Simulation summary

At the TASK level, the Si(111)/SiO₂ interface structure (interface no. 1) (remark: one small model of the interface; the same calculation in HSE06 missed its lab check) shows a valence band offset (VBM of Si less that of amorphous SiO2) of 3.27 eV and a conduction band offset (CBM of amorphous SiO2 less that of Si) of 4.23 eV.